interstitial Mo in amorphous Ta3N5, charge state q = +6, arithmetic mean over cells; HSE06 on r2SCAN geometries (remark: not checked against measurements; a learned potential made the glass; a lower path may be missing); migration energy barrier to a distance of 10 Å, referenced to the lowest site: 5.69 eV
an extra Al atom in amorphous GeSe2, charge +1, mean over cells; r2SCAN (remark: not checked against measurements; a learned potential made the glass; the guest binds to a flaw of the glass in some cells; charge or spin leaves the guest in some cells; a lower path may be missing); migration energy barrier to a distance of 10 Å, referenced to the lowest site: 2.53 eV
an extra W atom in amorphous Ta3N5, charge +6, mean over cells; PBEsol on r2SCAN geometries (remark: not checked against measurements; a learned potential made the glass; a saddle is unconfirmed; a lower path may be missing; the glass settles at the lowest site, which raises the barrier); migration energy barrier to a distance of 10 Å, referenced to the lowest site: 7.33 eV
an extra La atom in amorphous SiO2 of ordinary density, built by bond switching, charge +1, mean over cells; r2SCAN (remark: not checked against measurements; the glass is a bond-switching model; a lower path may be missing); migration energy barrier to a distance of 10 Å, referenced to the lowest site: 2.50 eV
interstitial Ta in amorphous InGaZnO4, charge state q = +5, arithmetic mean over cells; r2SCAN (remark: not checked against measurements; a learned potential made the glass; a saddle is unconfirmed; a lower path may be missing); migration energy barrier to a distance of 10 Å, referenced to the lowest site: 5.98 eV
an extra Mg atom in amorphous Nb2O5, charge +2, mean over cells; PBEsol on r2SCAN geometries (remark: not checked against measurements; a learned potential made the glass); migration energy barrier to a distance of 10 Å, referenced to the lowest site: 1.44 eV
interstitial Pt in amorphous Si2N2O, charge state q = 0, arithmetic mean over cells; PBEsol on r2SCAN geometries (remark: not checked against measurements; a learned potential made the glass; the guest binds to a flaw of the glass in some cells); migration energy barrier to a distance of 10 Å, referenced to the lowest site: 2.97 eV
interstitial Rh in amorphous CaMgSi2O6, charge state q = +1, arithmetic mean over cells; PBEsol on r2SCAN geometries (remark: not checked against measurements; a learned potential made the glass; a lower path may be missing); migration energy barrier to a distance of 10 Å, referenced to the lowest site: 1.83 eV